compound  space group  case  method  remark  result
B/P co-doped amorphous silica (3 B and 2 P per 14 Si, Si28B6P4O75 supercell)  -  one Ar atom, at the bottleneck in one glass model, encircled by 5 Si, 1 B, 1 P and 7 O atoms, centred 2.04 Å from the closest atom of the undistorted host, tightest contact 2.60 Å from guest Ar to host O  PBE0-D3(BJ) on r²SCAN+rVV10 geometries  not checked against measurements; the glass is a bond-switching model  barrier to permeation (highest point of the easiest path through the glass, relative to the free gas) 1.12 eV; barrier to diffusion (highest point of the easiest path through the glass, relative to the lowest site) 1.25 eV
wurtzite GaN  P63mc  Sb on Ga's site, in its lowest form at each charge  HSE06  not checked against measurements  lowest principal value of the elastic dipole (positive if it expands the crystal) (charge +2, Fermi level at the valence band top) 5.5 eV; middle principal value of the elastic dipole (positive if it expands the crystal) (charge +2, Fermi level at the valence band top) 11.2 eV; highest principal value of the elastic dipole (positive if it expands the crystal) (charge +2, Fermi level at the valence band top) 11.2 eV
CH3Cl on Rh(211)  -  -  optB88-vdW//rev-vdW-DF2  the same calculation in rev-vdW-DF2 missed its lab check on binding energies  harmonic free energy of adsorption at 10 Pa (200 °C) 0.22 eV; harmonic free energy of adsorption at 10 Pa (300 °C) 0.44 eV; harmonic free energy of adsorption at 10 Pa (400 °C) 0.65 eV
tetragonal Hf0.5Zr0.5O2:In,Ta (P42/nmc, 12.5% In and 12.5% Ta relative to all cations)  -  fully relaxed Hf12Zr12In4Ta4O64 supercell, one special quasi-random structure  r²SCAN+rVV10  this method missed its lab check; the tetragonal cell is distorted, and is tetragonal only on average; linear only in small fields  mean static permittivity (at fixed strain) 59.9; lowest principal static permittivity (at fixed strain) 18.8; middle principal static permittivity (at fixed strain) 67.0; highest principal static permittivity (at fixed strain) 93.9
Σ3 (110) twist grain boundary in bcc V  -  -  LDA + Landauer transport  the same calculation in r2SCAN missed its lab check; its magnetic state is unsure; may not be converged  specific resistance 0.423 fΩ m²; mean electron reflection probability 47.9 %; Landauer conductance per area 1.133 ×10¹⁵ S/m²
the aqueous cleavage of the Ge-Si bond of GeH(GeH3)(SiH3)-SiH3 (a cluster model of SiGe) by F⁻  -  3 further explicit waters, etchant at 1 mol/L, direct path with no adduct  ωB97M-V/SMD//B3LYP-D4  this method missed its lab check; ωB97M-V's barriers for Ge and SiGe are far above those from measured etch rates  Gibbs energy barrier at 25 °C (largest rise from the reactants or any minimum reached first) 175.6 kJ/mol; log10 of the Eyring rate per bond in s⁻¹ (25 °C, 1 mol/L of etchant) -18.0; log10 of the second-order Eyring rate constant per bond in L mol⁻¹ s⁻¹ (25 °C, dilute limit) -18.0
single N-for-O substitution in an amorphous oxide with cation composition In:Ga:Zn = 2:3:1  -  on O site, pre-defect bond distances to Ga/In/In = 1.83/2.01/2.33 Å  DD-PBE0  a learned potential made the glass; not checked against measurements, and a related check on crystals missed; one site in one model  transition level below conduction band (+1/-1) 1.58 eV; transition level above valence band (+1/-1) 2.27 eV
dissociation of adsorbed CH2NH into adsorbed CHNH and H on Mo/N-terminated β-Mo2N(001)  -  -  rev-vdW-DF2  not checked against measurements  reaction energy (each species adsorbed separately) -0.03 eV
amorphous TiO2 surface bearing 4.1 OH groups per nm²  -  reaction [C4H10O3P]H* + Hf(NMe2)4 → [C4H10O3P]Hf(NMe2)3* + HNMe2 (Hf(NMe2)4 = tetrakis(dimethylamido)hafnium) at a full inhibitor layer of butylphosphonic acid (bound by BuPO3H2 + OH* → PC4H10O3* + H2O; 3.4 per nm²), less one molecule per cell,, A = 1.46 nm² per cell  rev-vdW-DF2//r²SCAN+rVV10  not checked against measurements; one patch of a glass that a learned potential made; the reference layer relaxed to a lower form  reaction energy (from the separated reactants to the adsorbed products) -2.12 eV; reaction energy (from the separated reactants to the separated products) -1.59 eV
the gas-phase dissociative electron attachment e⁻ + Hguan → guan⁻ + H  -  parent molecule: N,N'-diisopropyl-N'',N''-dimethylguanidine, guan: the neutral radical of the N,N'-diisopropyl-2-dimethylamidoguanidinato ligand  B2GP-PLYP-D3(BJ)//ωB97X-D3(BJ)  not checked against measurements  thermochemical threshold energy at 0 K 2.06 eV
amorphous In2O3  -  In atom (bonded to 5 O; 3.10 Å from the defect) at interstitial H (charge -1; as H on metal; nearest metals In at 1.9 Å, In at 2.0 Å, In at 2.9 Å, In at 3.1 Å and In at 3.1 Å)  r²SCAN  not checked against measurements; a learned potential made the glass; usually not the lowest form at this charge; without the cell's charged background, about 0.2 eV higher per unit of positive charge; with the core hole its sign may differ  initial-state In 1s binding-energy shift (relative to its element's mean in the defect-free film) 0.74 eV; initial-state In 1s binding-energy shift (relative to the same atom without the defect) 0.33 eV
AlN(10-10), with one F on each top Al and one H on each top N  -  Hf atom (bonded to 4 Cl, and to 2 F of the surface) of intact adsorbed HfCl4, adsorbate coverage of 1.08 per nm²  r²SCAN on r²SCAN+rVV10 geometries  -  Bader charge of Hf (ground state) 2.44 e; Bader charge of Hf (with the core hole, counting its charge) 2.47 e; adsorbate's gain of Bader electrons with the core hole (which overstates the charge transfer) 0.13
glassy SiO2  -  reaction Si-O + H2O → Si-OH + H-O of one molecule with one Si-O bond, at one 1.65 Å bond picked for a low product, with the attacked Si bonded to 4 O, and the leaving O to 2 Si at an angle of 157° to the bond, with the molecule beside it, before it reacts  r²SCAN+rVV10  a learned potential made the glass  distance from the attacked Si to the leaving O 1.72 Å; distance from the attacked Si to the molecule's O 1.93 Å; distance from the molecule's O to the transferred H 0.98 Å; distance from the leaving O to the transferred H 2.34 Å
3C-SiC  F-43m  O migration by the interstitial mechanism, path: the lowest for long-range travel, charge 0  HSE06  depends on the cell's size; not checked against measurements  migration barrier 3.13 eV; migration volume (positive if pressure raises the barrier) 0.4 Å³; slope of the migration barrier with tensile biaxial strain in the (001) plane (minimum over orientations) -33 meV/%; slope of the migration barrier with tensile biaxial strain in the (001) plane (maximum over orientations) 43 meV/%; slope of the migration barrier with tensile strain under uniaxial stress along [110] (minimum over orientations) -64 meV/%; slope of the migration barrier with tensile strain under uniaxial stress along [110] (maximum over orientations) 109 meV/%
β-Si3N4(0001) with 6.0 × 10¹⁴ cm⁻² OH and 6.0 × 10¹⁴ cm⁻² NH  -  dicarbonyl(cyclopentadienyl)(ethyl)ruthenium adsorbed, A = 1.50 nm² per cell  optB88-vdW//r²SCAN+rVV10  not checked against measurements; the slab has a lower form  molecular adsorption energy (negative if bound) -0.82 eV
the reaction cyclo[CH2CH2CH2CH2CH2CH2CH2CH]* → cyclo[CH2CH2CH2CH2CH2CH2CHCH]* + H* on Si-terminated IrSi(011) (axes b < a < c)  -  -  RPBE//rev-vdW-DF2  not checked against measurements  reaction energy (each species adsorbed separately) 0.52 eV